Compound	Symmetry	Theory	Result
ZrAl₂N₃	No. 186	DFT-r2SCAN	density 4.64 g/cc; decomposition energy ΔEd (compound minus competing phases) 113 meV atom⁻¹; cohesive energy (E_coh) 6.17 eV per atom
NiMgCuO₄	No. 2	r2SCAN+U	bulk elastic modulus 131 GPa
Zr₇C₂	No. 194	DFT-r2SCAN	density 6.23 g/cc; decomposition energy ΔEd (compound minus competing phases) 118 meV atom⁻¹; cohesive energy (E_coh) 6.49 eV per atom; DOS at EF 0.72 per eV per atom
BeScPS	No. 156	diffusion Monte Carlo on cohesion (with LDA's fixed nodes, against r2SCAN+rVV10)	DMC correction to the cohesive energy -0.38 eV per atom